DFT results

compound	space group	system	method	electron-phonon interaction constant lambda	electron MFP at 300 K [nm]
rock-salt HfC	Fm-3m	at 4 GPa	DFT-PBEsol	0.171	25.59